Simulation summary

Calculations on Mg4 adsorbed on single-layer 1T-PtSe<sub>2</sub> (lowest-energy isomer identified, without surface reaction) with GGA-PBEsol (remark: the same calculation in r2SCAN+rVV10 missed its lab check; rests on an intact structure that is metastable against reacting with the surface; the flat form isn't level) yield a binding energy per atom against isolated adatoms (positive if bound) of 0.14 eV, an energy to detach one atom as an isolated adatom of 0.27 eV, an energy per atom relative to the bulk metal of 0.62 eV, a binding energy per atom against free atoms (positive if bound) of 1.10 eV and an energy to split into adsorbed clusters of 2 and 2 atoms of 0.57 eV.